MgZnO2 in Pmc21 by HSE06@PBE -> calculated energy band gap 3.9 eV [measured: Mg0.5Zn0.5O (alloy): band gap 4.5 eV (film)]
SrV2MoO8 in C2/m by HSE06 -> calculated energy band gap 0.8 eV
YAu2In in P6_3/mmc by r2SCAN+SOC -> calculated energy band gap 0.0 eV
LuY2Fe3Co6 in R-3m by PBEsol -> calculated energy band gap 0.0 eV
NiAgAl3(11-20) in R3m, t_film = 4.2 Å by r2SCAN -> calculated energy band gap 0.0 eV
LiSeAsS(010) in Cm, t_film = 7.9 Å by HSE06 -> calculated energy band gap 1.2 eV
HfAgZn, thin (100)-oriented layer, ~8 Å thick, indexed on the ordered crystal's axes, outermost Ag replaced by Au by HSE06 -> calculated energy band gap 0.0 eV
La2Pd2Cu(100) in Immm, t_film = 6.8 Å by HSE06 -> calculated energy band gap 0.0 eV
Ca2Pt2In(010) in C2/c, t_film = 5.6 Å by HISS -> calculated energy band gap 0.0 eV
RuIr(11-20) in P-6m2, t_film = 4.1 Å by HSE06 -> calculated energy band gap 0.0 eV
Ga5AlP2As4 in Cm by HSE06 -> calculated energy band gap 1.9 eV
CaMgNbN3 in C2 by HSE06 -> calculated energy band gap 2.2 eV
Ta5Mo4Co, thin (110)-oriented layer, t ≈ 9 Å, outermost Co atoms replaced with Pt by HSE06 -> calculated energy band gap 0.0 eV
V2Ru(001) in Cmcm, t_film = 10.5 Å by PBEsol -> calculated energy band gap 0.0 eV
Bi4As4Se8TeS3 in Pm by r2SCAN+D3(BJ) -> calculated energy band gap 0.4 eV
Ta3W3Si2Ge in P-62m by r2SCAN -> calculated energy band gap 0.0 eV
Fe2CoPt3, thin (010)-oriented layer, ~11 Å thick ({110} of the parent tetragonal lattice), outermost Fe replaced by Mn by HSE06 -> calculated energy band gap 0.0 eV
LiSnS2(10-10) in R-3m, t_film = 5.4 Å by WC -> calculated energy band gap 0.0 eV
LaSnO(100) in P4/nmm, t_film = 6.1 Å by HSE06 -> calculated energy band gap 0.0 eV
PtAu4Ag4(001) in I4/mmm, t_film = 8.2 Å by PBEsol -> calculated energy band gap 0.0 eV
AgZn4 in Immm by MGGAC -> calculated energy band gap 0.0 eV
MgNiO3(001) in Pnma, t_film = 7.3 Å by HSE06 -> calculated energy band gap 1.1 eV
La4AsTe3 in R-3m by HSE06 -> calculated energy band gap 0.0 eV
TaMo3Se4S2Te2 in Cm by HSE06+D3(BJ) -> calculated energy band gap 0.0 eV